DFT results

formula & system & theory & remark & result \\
\hline
amorphous HfO$_2$/amorphous In$_3$GaZn$_2$O$_8$ heterostructure & mean line of the regular Ga atoms inside the amorphous In3GaZn2O8 in a stack & r²SCAN ΔSCF on HSE06 geometries & one small model of the interface & difference of the Ga 2p binding energy from that of gaseous GaCl3 (the solid's counted from the valence band maximum of amorphous In3GaZn2O8, and the gas's from the vacuum level) -10.46 eV \\
Al2O3 on As-terminated In0.5Ga0.5As(001) & mean line of the regular Ga atoms inside the In0.5Ga0.5As in a stack & HSE06 ΔSCF & one small model of the interface; the alloy is an ordered stand-in & difference of the Ga 2p binding energy from that of gaseous GaCl3 (the solid's counted from the valence band maximum of In0.5Ga0.5As, and the gas's from the vacuum level) -9.56 eV \\